Q: What does r²SCAN give for cleavage through a sheet of Au on Ru sites in the (0001) plane of Ru in P63/mmc (3.95 Au per nm² or 1 per 4 primitive cells of the plane, neutral cell, cut between atomic planes 2.13 Å apart, with Au on the relaxed surface after cleaving)?
A: The Bader charge on Au is -0.47 e, the nearest Au–Ru separation is 2.722 Å and the height of gold relative to the outermost substrate atom is 0.31 Å.

Task: estimate the r²SCAN result for an additional gold atom in the amorphous HfSiO<sub>4</sub> matrix (total cell charge +3, mean over cells of the lowest-energy site) (remark: a learned potential made the glass).
Answer: Bader charge on the Au atom 1.27 e and net spin moment 0.0 μB